Task: estimate the ωB97X-D3(BJ) result for gaseous Si(OMe)3(OiPr)⁺ (doublet, cation of: isopropoxytrimethoxysilane).
Answer: Hirshfeld charge on the Si atom 0.61 e, least positive Hirshfeld charge on one methoxo ligand -0.05 e, most positive Hirshfeld charge on one methoxo ligand -0.04 e, Hirshfeld charge on the isopropoxo ligand 0.51 e, Hirshfeld spin population on the Si atom 0.01 and lowest Hirshfeld spin population on one methoxo ligand 0.00

Task: estimate the r2SCAN+rVV10 result for perovskite SrTiO3:Ca (4 Ca_Sr per 8 f.u.) (single quasirandom cell, (110) film, biaxial strain ε_∥ = +2%, SG P1) (remark: not checked against measurements; for one orientation of the dopants).
Answer: effective coordination number of Ca 8.1, largest displacement of Ca from its ideal site 0.48 Å, mean bond length of Ti 1.943 Å, shortest bond of Ti 1.814 Å, effective coordination number of Ti 5.4 and largest displacement of Ti from its ideal site 0.22 Å

Q: What does r2SCAN+rVV10 give for tetragonal (P42/nmc) Hf0.5Zr0.5O2 doped with Ge on 6.25% of the cation sites, plus uncompensated vacancies on 3.12% of the O sites (σ = 0, single SQS configuration, Hf15Zr15Ge2O62)?
A: The effective coordination number of Ge is 3.1, the mean bond length of Ge is 1.960 Å, the effective coordination number of Hf is 6.3, the mean bond length of Hf is 2.124 Å, the effective coordination number of Zr is 6.6 and the mean bond length of Zr is 2.141 Å.

Task: estimate the r²SCAN result for an O atom (bonded to 1 In, 1 Ga and 2 Zn; 2.45 Å from the defect) at an O vacancy holding one H (charge -1; as H on metal; the missing O was bonded to 3 Ga and 1 Zn; nearest metals Ga at 2.0 Å, Ga at 2.2 Å, Ga at 2.4 Å, Zn at 2.4 Å and Ga at 3.0 Å) in amorphous 1:3:2 indium-gallium-zinc oxide (remark: such values missed their lab check; a learned potential made the glass; it may ionize in a larger cell; metals trap two of the electrons, and in HSE06 such forms are almost never as stable as charge +1; includes a lasting rearrangement of the glass).
Answer: quadrupole coupling C_Q of ¹⁷O 1.42 MHz and field-gradient asymmetry η 0.87

Q: What does detailed balance with unit sticking on RPBE//rev-vdW-DF2 give for AlH2(dmap) adsorbed on Cu(111) (dmap: 1-dimethylamino-2-propoxide) (remark: the same calculation in rev-vdW-DF2 missed its lab check on binding energies; some starts fell apart, so it may be short-lived)?
A: The log10 of the desorption rate constant in s⁻¹ (200 °C) is 12.2, the log10 of the desorption rate constant in s⁻¹ (300 °C) is 13.1 and the log10 of the desorption rate constant in s⁻¹ (400 °C) is 13.7.

Q: What does a collision-limit estimate on CCSD(T)//PBE0-D3(BJ) give for the gas-phase reaction BMe3(PMe3) → BMe3 + PMe3 (remark: not checked against measurements; at the collision or kT/h limit)?
A: The log10 of an upper bound on the high-pressure rate constant in s⁻¹ (400 °C) is 13.1.

Task: estimate the CCSD(T)//ωB97X-D3(BJ) result for the electron-impact fragmentation of GeBrI3 gas into the cation GeBrI2⁺ and the atomic anion I⁻ (remark: not checked against measurements).
Answer: thermochemical threshold energy at 0 K 7.06 eV

Q: What does r²SCAN give for iridium in Fm-3m (relaxed shear on the (111) plane in the [11-2] direction at a fixed hydrostatic pressure of −2 GPa, stress and strain measured from equilibrium at that pressure)?
A: The stiffness of the softest long-wavelength acoustic wave (at 7% shear strain) is 145.4 GPa and the stiffness of the softest long-wavelength acoustic wave (at 10.5% shear strain) is 94.4 GPa.

Task: estimate the r2SCAN ΔSCF on HSE06 geometries result for a Si atom (bonded to 3 O at 1.63 to 1.65 Å and 1 Si at 2.41 Å; 1.3 Å from the defect's centre; 2.7 Å into the amorphous SiO2 from the Si/SiO2 interface at the channel's upper face) at an O vacancy (charge 0; 2.7 Å into the amorphous SiO2 from the SiO2/HfO2 interface nearest the channel's upper face) in a stack of HfO2-on-SiO2 dielectric stack on the (001) surface of silicon (remark: atoms' shifts narrowly missed their lab check; one small model of the interface; the frozen core made Si's shifts 12% too large in test molecules).
Answer: core-level Si 2p binding-energy shift (relative to the same atom without the defect) -0.64 eV

Task: estimate the r²SCAN result for Cu on Zn's site next to interstitial H in wurtzite ZnO in P63mc (charge 0, Cs symmetry, local vibrational mode: the highest of 4, mainly a stretch of O-H).
Answer: anharmonic fundamental wavenumber (along this mode alone) 3023 cm-1, anharmonic first-overtone wavenumber 5773 cm-1, anharmonic fundamental wavenumber (with D in place of H) 2254 cm-1, anharmonic H/D wavenumber ratio 1.341 and anharmonic change of the wavenumber (from the harmonic one) -8.1 %

Q: What does r2SCAN+rVV10 give for HfCp2Cl2 adsorbed on β-Si3N4(0001) with 6.0 NH2 and 6.0 NH per nm² (coverage 0.67 per nm², intact)?
A: The shortest hydrogen bond (N-H···Cl, from the surface's H to the acceptor) is 2.45 Å, the largest change in Hf-Cl bond length on adsorption is 0.035 Å, the largest change in Hf-C bond length on adsorption is -0.029 Å and the largest change in C-C bond length on adsorption is 0.015 Å.

Q: What does scalar-relativistic Hartree-Fock give for a pair of neutral Sr and Te atoms in vacuum (state: lowest found, energy reference: free atoms) (remark: not checked against measurements)?
A: The interaction energy (0.3 Å apart) is 11519.8 eV, the interaction energy (0.35 Å apart) is 7909.8 eV, the interaction energy (0.4 Å apart) is 5455.6 eV, the interaction energy (0.45 Å apart) is 3884.8 eV, the interaction energy (0.5 Å apart) is 2866.3 eV and the interaction energy (0.6 Å apart) is 1673.1 eV.